Simulation summary

With hybrid DFT (HSE06), we obtain for Nb4Cu3Rh in Pmmm an electronic density of states near the Fermi level (within about 0.2 eV) of 0.619 states/eV per atom. Calculations on orthorhombic Au2 Cu3 Pd3 in Cmmm with hybrid DFT (HSE06) yield an electronic density of states near the Fermi level (within about 0.2 eV) of 0.248 states/eV per atom. With hybrid DFT (HSE06), we obtain for orthorhombic Al1 Zn2 in Immm an electronic density of states near the Fermi level (within about 0.2 eV) of 0.263 states/eV per atom. With DFT (PBEsol), we obtain for monoclinic Nb4 Ta2 Ti1 in C2/m (on the lattice of TiTa2W4) an electronic density of states near the Fermi level (within about 0.2 eV) of 1.446 states/eV per atom. Calculations on tetragonal Ag1 Ba1 Mg1 in P4/nmm with DFT (PBEsol) yield an electronic density of states near the Fermi level (within about 0.2 eV) of 0.825 states/eV per atom, a Hill-averaged shear modulus G$_H$ of 6.70 GPa, an E$_{VRH}$ of 18.44 GPa, an elastic tensor component C$_{11}$ of 33.96 GPa, an elastic tensor component C$_{12}$ of 23.06 GPa and an elastic tensor component C$_{13}$ of 22.61 GPa. Calculations on hexagonal Cu1 Ni1 Pd1 Si3 Y3 in P$\bar{6}$ (-2.4% biaxial strain in the (0001) plane) with HISS yield an electronic density of states near the Fermi level (within about 0.2 eV) of 0.224 states/eV per atom, an energy difference ΔE with respect to the unstrained lattice of 10.36 meV atom⁻¹ and a ⟨σ$_∥$⟩ (tension positive) of -4.187 GPa. With optB86b-vdW, we obtain for Ti3TaTl2C2 in P3m1 (at 6 GPa) an electronic density of states near the Fermi level (within about 0.2 eV) of 0.366 states/eV per atom. With DFT (PBEsol), we obtain for Ti$_2$AlC MAX phase in P6$_3$/mmc (+4.5% biaxial strain in the (10-10) plane, other dimensions held) an electronic density of states near the Fermi level (within about 0.2 eV) of 0.351 states/eV per atom, an energy difference ΔE with respect to the unstrained lattice of 56.00 meV atom⁻¹ and a ⟨σ$_∥$⟩ (tension positive) of 13.11 GPa. Calculations on CoPd5 in R32 with TASK (remark: doubtful: the run may have ended in a false, metastable or unconverged electronic or spin state) yield an electronic density of states near the Fermi level (within about 0.2 eV) of 1.024 states/eV per atom, a spin polarization near the Fermi level of -73.69 % and a highest spin moment of any atom of 2.382 Bohr magnetons. Calculations on orthorhombic Co2 Mn1 Zn3 in Cmmm (+1% biaxial strain in the (001) plane) with DFT (LDA) yield an electronic density of states near the Fermi level (within about 0.2 eV) of 0.932 states/eV per atom, a spin polarization near the Fermi level of -56.45 % and a highest spin moment of any atom of 2.999 Bohr magnetons. Calculations on hexagonal Al1 Ti1 Zn1 in P6$_3$/mmc (+2% uniaxial strain along [1-100], other dimensions held) with DFT (PBEsol) (remark: doubtful) yield an electronic density of states near the Fermi level (within about 0.2 eV) of 0.515 states/eV per atom. With DFT (LDA), we obtain for V3Al2C2N3 in R3m (on the lattice of V3Cr2C2N3) an electronic density of states near the Fermi level (within about 0.2 eV) of 0.405 states/eV per atom. Calculations on tetragonal Lu1 Mg1 Sn2 in P4/nmm with DFT (PBEsol) yield an electronic density of states near the Fermi level (within about 0.2 eV) of 0.491 states/eV per atom, a Hill-averaged shear modulus G$_H$ of 35.21 GPa, an E$_{VRH}$ of 88.76 GPa, an elastic tensor component C$_{11}$ of 95.88 GPa, an elastic tensor component C$_{12}$ of 61.95 GPa and an elastic tensor component C$_{13}$ of 36.98 GPa. Calculations on orthorhombic Ge1 Hg1 Te1 in Pmn2$_1$ (on the lattice of HgGeSe) with DFT (PBEsol) (remark: doubtful) yield an electronic density of states near the Fermi level (within about 0.2 eV) of 0.410 states/eV per atom. Calculations on hexagonal Ag1 Cu7 in P$\bar{6}$m2 (at 6 GPa) with DFT (PBEsol) yield an electronic density of states near the Fermi level (within about 0.2 eV) of 0.315 states/eV per atom. Calculations on rhombohedral Au1 Fe1 Ni2 in R$\bar{3}$m with DFT (r2SCAN) yield an electronic density of states near the Fermi level (within about 0.2 eV) of 0.856 states/eV per atom, an avg. Fermi velocity v$_F$ of 3.815 10⁵ m/s, a spin polarization near the Fermi level of -67.16 % and a highest spin moment of any atom of 3.138 Bohr magnetons. Calculations on Sr2PtAl in R3m with DFT (PBEsol) yield an electronic density of states near the Fermi level (within about 0.2 eV) of 0.826 states/eV per atom and an avg. Fermi velocity v$_F$ of 4.088 10⁵ m/s. Calculations on tetragonal Ag1 Al5 Ti4 in P4/mmm (+2.4% uniaxial strain along [001]) with vdW-DF3-opt1 yield an electronic density of states near the Fermi level (within about 0.2 eV) of 0.737 states/eV per atom, an energy difference ΔE with respect to the unstrained lattice of 2.449 meV atom⁻¹ and a σ (uniaxial, tension positive) of 2.135 GPa. With WC, we obtain for tetragonal Co1 Cu2 Ge1 Te4 in I$\bar{4}$2m (remark: not the ground state) an electronic density of states near the Fermi level (within about 0.2 eV) of 0.553 states/eV per atom, a spin polarization near the Fermi level of -43.37 % and a highest spin moment of any atom of 1.751 Bohr magnetons. Calculations on NbPt2S4Se2 in C2/m (at 1.5 GPa) with r2SCAN+D3(BJ) yield an electronic density of states near the Fermi level (within about 0.2 eV) of 0.455 states/eV per atom. Calculations on TaTi2Se4Te2 in P3m1 (-2% biaxial strain in the (0001) plane) with r2SCAN+D3(BJ) (remark: doubtful: the average over energy may be far from the value at the Fermi level itself, and can even change the other way) yield an electronic density of states near the Fermi level (within about 0.2 eV) of 0.707 states/eV per atom. Calculations on δ′-NbN (at 1.5 GPa) with SCAN yield an electronic density of states near the Fermi level (within about 0.2 eV) of 0.293 states/eV per atom and an avg. Fermi velocity v$_F$ of 4.426 10⁵ m/s. Calculations on hexagonal Ga2 In3 Lu3 Ni1 in P$\bar{6}$2m (on the lattice of Lu3NiGa2Al3) with DFT (r2SCAN) yield an electronic density of states near the Fermi level (within about 0.2 eV) of 0.215 states/eV per atom. With vdW-DF2, we obtain for hexagonal Li1 Mg7 in P$\bar{6}$m2 an electronic density of states near the Fermi level (within about 0.2 eV) of 0.397 states/eV per atom.